DFT results

Crystal  Case  Method  Remark  Result
SiMe3F adsorbed on hydroxylated anatase TiO2(001), with 4.7 terminal OH per nm²  molecularly adsorbed at 0.78 per nm²  ωB97M-V//r²SCAN+rVV10  not checked against measurements; the real surface's reconstruction is left out  binding energy to the surface (negative if bound) -0.63 eV
EtOH adsorbed on bare β-Si3N4(0001)  coverage 0.67 per nm², intact  r²SCAN+rVV10  not checked against measurements; the surface is metastable, as it has a lower form; at best metastable, as a reacted form is lower in r2SCAN+rVV10  binding energy to the surface (negative if bound) -0.50 eV
InMe3 adsorbed on α-cristobalite SiO2(101) with 4.9 F per nm²  molecularly adsorbed at 0.61 per nm²  rev-vdW-DF2//r²SCAN+rVV10  not checked against measurements  binding energy to the surface (negative if bound) -0.37 eV
ClF3 adsorbed on Si(100)-(2×1), with one OH and one H on each dimer, and every OH on the same side of the row  coverage 0.85 per nm², intact  r²SCAN+rVV10  not checked against measurements; at best metastable, as a reacted form is lower in r2SCAN+rVV10  binding energy to the surface (negative if bound) -0.73 eV
MeOH adsorbed on Mo(110), with half a layer of O in threefold hollows (2×1)  molecularly adsorbed at 0.89 per nm²  rev-vdW-DF2  not checked against measurements  binding energy to the surface (negative if bound) -0.86 eV
cyclo[C(CH2CH3)CH2CH2CH2CH] adsorbed on Ru(10-15)  -  RPBE//rev-vdW-DF2  the same calculation in rev-vdW-DF2 missed its lab check  ΔE_ads (negative for stable adsorption) -0.51 eV; formation energy relative to CH₄(g) and H₂(g) 6.29 eV
OH adsorbed on hydroxylated monoclinic HfO2(-111), with 2.3 terminal OH, 2.3 bridging OH and 2.3 H2O per nm²  molecularly adsorbed at 0.76 per nm²  HSE06-D3//r²SCAN+rVV10  not checked against measurements  binding energy to the surface (negative if bound) -1.19 eV
MoOCl₄ on clean α-Al₂O₃(0001)  molecularly adsorbed at 0.73 per nm²  ωB97M-V//r²SCAN+rVV10  not checked against measurements; partly dissociated, with a bond stretched by over 18%; a bond of the surface opens  binding energy to the surface (negative if bound) -2.70 eV
SiI₃OH(ads) on Si-terminated MoSi₂(112), tetragonal phase  -  optB88-vdW//rev-vdW-DF2  the same calculation in rev-vdW-DF2 missed its lab check  ΔE_ads (negative for stable adsorption) -0.93 eV; formation energy relative to H₂O(g), SiH₄(g), HI(g) and H₂(g) -3.83 eV
SnMe(NMe2)3 adsorbed on bare Cu(111)  molecularly adsorbed at 0.67 per nm²  rev-vdW-DF2  the same calculation in r2SCAN+rVV10 missed its lab check; at best metastable, as a reacted form is lower in r2SCAN+rVV10  binding energy to the surface (negative if bound) -2.07 eV
Hf(NEtMe)4 adsorbed on bare W(110)  coverage 0.67 per nm², intact  vdW-DF2  the same calculation in r2SCAN+rVV10 missed its lab check  binding energy to the surface (negative if bound) -1.68 eV
dicobalt hexacarbonyl tert-butylacetylene adsorbed on bare Ge(100), with buckled dimers (p(2×2))  molecularly adsorbed at 0.78 per nm²  ωB97M-V//r²SCAN+rVV10  the same calculation in r2SCAN+rVV10 missed its lab check; partly dissociated, with a bond stretched by over 18%  binding energy to the surface (negative if bound) -1.76 eV